Computed values

Q: What does HSE06 give for LuScV2O8 in I-4?
A: The lowest optical phonon frequency at Γ (imaginary shown as negative) is 139.6 cm⁻¹.